First-principles data

At the r2SCANh level, Sr16Y7Bi8TiO48 (space group P1) shows a density of 6.41 g cm⁻³ and a formation energy ΔE_cp relative to the most competing phases of 23 meV per atom.